{"formula": "orthorhombic carbon bisulfide", "sg": "No. 62", "xc": "LDA", "softest optical mode frequency at q = 0 (negative if unstable) [1/cm]": 29.95}